Simulation summary

Formula  Symmetry  System  Method  Volume per atom [Å^3/atom]
K4SbTaO6  P3  uniaxial strain ε = -4.5% along [0001]  SevenNet-l3i5+D3(BJ) (machine-learned potential)  16.4